First-principles data

compound, space group, theory, remark, Seebeck coefficient at zero doping and 600 K with 1/τ(E) ∝ DOS(E) [uV/K], Seebeck coefficient at zero doping and 900 K with 1/τ(E) ∝ DOS(E) [uV/K]
cubic perovskite RbHgF3, #221, r²SCAN + SOC, "The undoped crystal's own electrons and holes change the coefficient by 10 μV/K or more up to 10¹⁸ per cm³ at 900 K, and the second set's often at heavier doping and lower temperature too. Those values hang on the gap, and on giving electrons and holes the same relaxation time. r2SCAN usually makes a gap too narrow. HSE06 gives these bands a gap of 2.21 eV", -818, -548